Q: What does LAK on r²SCAN geometries give for a Zn atom (bonded to 4 O at 2.00 to 2.15 Å) in amorphous In-Zn oxide (In:Zn = 1:5) (defect-free, quenched sample 6) (remark: such values missed their lab check; a learned potential made the glass)?
A: The quadrupole coupling C_Q of ⁶⁷Zn is 15.1 MHz.

Task: estimate the r2SCAN meta-GGA result for a Zn atom (bonded to 3 O; 3.89 Å from the defect) at interstitial H (charge +1; as a hydroxyl; nearest metals Zn at 2.3 Å, Zn at 2.4 Å, Ga at 2.6 Å, Zn at 2.7 Å and Zn at 3.1 Å) in amorphous Ga-Zn oxide (Ga:Zn = 1:2) (remark: such values missed their lab check; a learned potential made the glass; includes a lasting rearrangement of the glass).
Answer: quadrupole coupling C_Q of ⁶⁷Zn 52.7 MHz and field-gradient asymmetry η 0.51

Task: estimate the LAK on r²SCAN geometries result for a Zn atom (with a share of the trapped electrons; neighbours O at 1.99, 2.02 and 2.31 Å; nearest metal Zn at 2.42 Å; 3.27 Å from the defect) at interstitial H (charge -1; as a hydroxyl; nearest metals Zn at 2.5 Å, Zn at 2.5 Å, Zn at 3.3 Å, Zn at 3.4 Å and Zn at 3.6 Å) in amorphous Ga-Zn-O with Ga:Zn = 1:5 (remark: such values missed their lab check; a learned potential made the glass; it may ionize in a larger cell; metals trap two of the electrons, and in HSE06 such forms are almost never as stable as charge +1).
Answer: quadrupole coupling C_Q of ⁶⁷Zn 22.4 MHz and field-gradient asymmetry η 0.23

Q: What does LAK on r²SCAN geometries give for a Zn atom (bonded to 4 O at 1.92 to 2.04 Å) (the higher in coupling of 2 such) in amorphous In-Zn oxide (In:Zn = 1:3) (defect-free, quenched sample 7) (remark: such values missed their lab check; a learned potential made the glass)?
A: The quadrupole coupling C_Q of ⁶⁷Zn is -18.7 MHz.

Q: What does r²SCAN with semicore states give for a Zn atom (bonded to 4 O at 1.87 to 1.99 Å) in amorphous Ga-Zn-O with Ga:Zn = 2:1 (quenched structure 8, no defects) (remark: such values missed their lab check; a learned potential made the glass; the sign means little, as η is near 1)?
A: The quadrupole coupling C_Q of ⁶⁷Zn is -21.1 MHz.

Task: estimate the r²SCAN with semicore states result for a Zn atom (bonded to 4 O at 1.88 to 2.23 Å) in a-InGaZnO (In:Ga:Zn = 2:1:3) (quenched structure 4, no defects) (remark: such values missed their lab check; a learned potential made the glass).
Answer: quadrupole coupling C_Q of ⁶⁷Zn 28.5 MHz

Task: estimate the LAK on r²SCAN geometries result for a Zn atom (bonded to 5 O; 3.95 Å from the defect) at an O vacancy (charge 0; the missing O was bonded to 3 Zn; nearest metals Zn at 1.5 Å, Zn at 1.7 Å, Zn at 1.7 Å, Zn at 2.9 Å and Zn at 3.2 Å) in amorphous In-Zn-O with In:Zn = 1:2 (remark: such values missed their lab check; a learned potential made the glass; the sign means little, as η is near 1).
Answer: quadrupole coupling C_Q of ⁶⁷Zn 12.5 MHz

Task: estimate the r2SCAN meta-GGA result for a Zn atom (bonded to 4 O; 3.51 Å from the defect) at an O vacancy with one H 3.4 Å away (charge -1; as H on metal; the missing O was bonded to 2 In, 1 Ga and 1 Zn; the metals nearest to the vacant site are In at 1.9 Å, In at 1.9 Å, In at 2.5 Å, Zn at 2.5 Å and Ga at 3.3 Å) in a-InGaZnO (In:Ga:Zn = 3:1:1) (remark: such values missed their lab check; a learned potential made the glass; metals trap two of the electrons, and in HSE06 such forms are almost never as stable as charge +1).
Answer: quadrupole coupling C_Q of ⁶⁷Zn 7.5 MHz and field-gradient asymmetry η 0.82

Task: estimate the HSE06 on r²SCAN geometries result for a Zn atom (bonded to 4 O; 3.40 Å from the defect) at an O vacancy (charge 0; the missing O was bonded to 2 Ga and 1 Zn; nearest metals Zn at 1.4 Å, Ga at 1.7 Å, Ga at 3.0 Å, Ga at 3.1 Å and Ga at 3.4 Å) in amorphous Ga-Zn-O with Ga:Zn = 1:1 (remark: such values missed their lab check; a learned potential made the glass).
Answer: quadrupole coupling C_Q of ⁶⁷Zn -20.5 MHz

Task: estimate the r2SCAN meta-GGA result for a Zn atom (bonded to 4 O; 3.41 Å from the defect) at an O vacancy with one H 2.9 Å away (charge -1; as H on metal; the missing O was bonded to 1 Ga and 2 Zn; the metals nearest to the vacant site are Ga at 1.5 Å, Zn at 1.7 Å, Zn at 1.8 Å, Zn at 2.7 Å and Ga at 3.3 Å) in a-InGaZnO (In:Ga:Zn = 1:3:6) (remark: such values missed their lab check; a learned potential made the glass; metals trap two of the electrons, and in HSE06 such forms are almost never as stable as charge +1).
Answer: quadrupole coupling C_Q of ⁶⁷Zn -22.7 MHz and field-gradient asymmetry η 0.71

Task: estimate the r2SCAN meta-GGA result for a Zn atom (with a share of the trapped electrons; neighbours O at 1.90, 2.03 and 2.15 Å; nearest metal Ga at 2.41 Å; 1.73 Å from the defect) at an O vacancy (charge 0; the missing O was bonded to 2 In, 1 Ga and 1 Zn; nearest metals Zn at 1.7 Å, Ga at 2.0 Å, In at 2.4 Å, In at 2.6 Å and Ga at 3.2 Å) in a-InGaZnO (In:Ga:Zn = 4:1:1) (remark: such values missed their lab check; a learned potential made the glass).
Answer: quadrupole coupling C_Q of ⁶⁷Zn 27.2 MHz and field-gradient asymmetry η 0.47

Task: estimate the r2SCAN meta-GGA result for a Zn atom (bonded to 4 O; 3.85 Å from the defect) at interstitial H (charge -1; as H on metal; nearest metals In at 1.8 Å, In at 2.2 Å, Zn at 2.4 Å, Ga at 3.1 Å and Ga at 3.3 Å) in glassy InGaZnO4 (remark: such values missed their lab check; a learned potential made the glass; usually not the lowest form at this charge; includes a lasting rearrangement of the glass; the sign means little, as η is near 1).
Answer: quadrupole coupling C_Q of ⁶⁷Zn -16.7 MHz and field-gradient asymmetry η 0.93